Calculated properties

| crystal | space group | method | optical reflectivity R at 450 nm [%] | optical reflectivity R at 550 nm [%] | optical reflectivity R at 633 nm [%] | optical reflectivity R at 650 nm [%] |
|---|---|---|---|---|---|---|
| Al2Pd3Sr | P6/mmm | DFT-r2SCAN | 54 | 70 | 74 | 74 |
| Ag5BaGa7 | Imm2 | DFT-r2SCAN | 68 | 69 | 70 | 70 |
| Ba2Ga2Ge2P | C2/m | DFT-r2SCAN | 46 | 48 | 50 | 50 |
| Cu3MgP2 | C2/m | DFT-r2SCAN | 43 | 42 | 41 | 41 |
| Ir7Si4Zr3 | C2/m | DFT-r2SCAN | 50 | 50 | 50 | 51 |
| TbHg | Pm-3m | DFT-r2SCAN | 52 | 49 | 48 | 48 |
| LaAuGe2 | Cmcm | DFT-r2SCAN | 50 | 54 | 56 | 56 |
| AgBiPd4 | C2/m | DFT-r2SCAN | 53 | 59 | 63 | 64 |
| Cd2InPd | P6_3/mmc | DFT-r2SCAN | 69 | 68 | 67 | 66 |
| Sc5AgAl4 | P4/mmm | DFT-r2SCAN | 54 | 58 | 59 | 58 |
| AuPdZr | I4mm | DFT-r2SCAN | 43 | 48 | 44 | 43 |
| S3Sr2Y | P-3m1 | DFT-r2SCAN | 8 | 3 | 14 | 18 |
| Ba2HfO6Y | Fm-3m | DFT-r2SCAN | 9 | 7 | 6 | 6 |
| Bi2In | I4/mmm | r2SCAN+rVV10 | 75 | 69 | 69 | 69 |
| Hf3Ir12Ti | P4/mmm | DFT-r2SCAN | 59 | 50 | 50 | 49 |
| La2PtGa10 | I4/mmm | DFT-r2SCAN | 60 | 60 | 62 | 63 |
| Pt2B | P63/mmc | DFT-r2SCAN | 49 | 51 | 54 | 55 |
| MgPd2Sr2Zn | Ibam | DFT-r2SCAN | 47 | 63 | 69 | 71 |
| Ga3Pd5Pt2 | C2/m | DFT-r2SCAN | 56 | 59 | 62 | 62 |
| Al9La2Rh3 | Cmcm | DFT-r2SCAN | 53 | 54 | 53 | 52 |
| Al4Pd2Y | Pnma | DFT-r2SCAN | 45 | 47 | 55 | 56 |
| RuY3Zn2 | Cmmm | DFT-r2SCAN | 44 | 47 | 46 | 46 |
| Ga5MgO8 | F-43m | DFT-r2SCAN | 4 | 3 | 19 | 22 |
| ThTl3 | Pm-3m | DFT-r2SCAN | 54 | 70 | 72 | 73 |